Computed values

With HSE06, we obtain for Cl substituting for O (next to 1 Ga and 1 Si) in Ca3Ga3Si2TaO14 (P321) (1 in 28) a theoretical largest eigenvalue gap in the neighborhood of the Fermi level of 5.339 eV and a theoretical HOMO-LUMO energy gap ΔEHL of 0.000 eV. With HISS, we obtain for In5Al3As8 (Pm) a theoretical largest eigenvalue gap in the neighborhood of the Fermi level of 1.486 eV and a theoretical HOMO-LUMO energy gap ΔEHL of 1.486 eV.